DFT results

compound, system, theory, remark, result
clean RuAl(110) surface, "ordered monolayer of the alkyne C20H38 (R-C≡CH → RCC* + ½ H2, R = octadecyl), molecular coverage 3.19 nm⁻², 2 per periodic cell", optB88-vdW on rev-vdW-DF2 geometries, this kind of calculation missed its lab check; r2SCAN+rVV10's magnetism here may be an artefact; such changes were mostly too negative; noisy by about 0.05 eV, ΔΦ -1.08 eV
clean Al(111), "ordered monolayer of the alcohol C10H5F17O (R-OH → RO* + ½ H2, R = 1H,1H,2H,2H-perfluorodecyl), molecular coverage 3.63 nm⁻², 1 per periodic cell", optB88-vdW on rev-vdW-DF2 geometries, this kind of calculation missed its lab check; such changes were mostly too negative; noisy by about 0.05 eV; a thicker slab binds a little more weakly, ΔΦ 0.15 eV
clean AlN(101̄0) surface, "ordered monolayer of the phosphonic acid C11H26NO3P (R-PO(OH)2 → RPO3H* + H*, R = 11-aminoundecyl, H* on a surface anion), molecular coverage 3.24 nm⁻², 1 per periodic cell", rev-vdW-DF2, "this kind of calculation missed its lab check; such changes were mostly too negative; protons moved, so the layer isn't quite the equation's product", "vacuum level shift ΔE_vac on coating, excluding band bending 0.01 eV"
clean Rh(111), "ordered monolayer of the carboxylic acid C9H18O2 (R-COOH → RCOO* + ½ H2, R = octyl), molecular coverage 5.36 nm⁻², 1 per periodic cell", optB88-vdW on rev-vdW-DF2 geometries, this kind of calculation missed its lab check; such changes were mostly too negative; noisy by about 0.05 eV, ΔΦ -1.71 eV